Computed values

triclinic ordered PtSe0.125S0.875 in No. 1 by B3PW91 (remark: doubtful: it includes the strain energy of another functional's geometry) => energy of mixing from PtS and PtSe in the P42/m structure 6.470 meV/atom